First-principles data

In3AlO6 (space group Pna2_1) was studied in DFT-r2SCAN, where its calculated least direct gap equals 2.20 eV and its calculated band gap with spin-orbit coupling equals 2.20 eV. Th3ReC4 (space group Pmmm) was studied in r²SCAN+rVV10, where its net magnetic moment equals 0.00 μB per atom. NbIn (space group P4/nmm) was studied in r²SCAN+rVV10, where its density equals 8.63 g/cm³, its energy above competing phases equals 107 meV/atom, its cohesive energy equals 4.73 eV/atom and its states at Fermi level equals 0.49 per eV per atom. Ba3TeO6 (space group R-3) was studied in r²SCAN+rVV10, where its net magnetic moment equals 0.00 μB per atom. Within r²SCAN+rVV10, defect pyrochlore TlTaO3 is found to have a volume of 15.0 Å³ per atom. Mg3Ni20As6 (space group Fm-3m) was studied in DFT-r2SCAN, where its bulk modulus equals 163 GPa. Fe7AuB7 (space group Cmcm) was studied in DFT-r2SCAN, where its formation energy equals -0.22 eV per atom. Within DFT-PBEsol, Ta3Nb2S2 (space group I4/mmm) is found to have a volume of 16.6 Å³ per atom. HfGe2F8 (space group P-1) was studied in r²SCAN+rVV10, where its volume equals 14.5 Å³ per atom. BiTiRuO6 (space group P312) was studied in r²SCAN+rVV10, where its density equals 6.70 g/cm³, its energy above competing phases equals 4 meV/atom and its cohesive energy equals 5.41 eV/atom. Within DFT-r2SCAN, the (10-14) face of MgHfAs2 (space group R-3m) is found to have a surface energy of 0.60 J/m². The (100) surface of TiSi (space group P213) was studied in DFT-r2SCAN, where its work function equals 3.60 eV.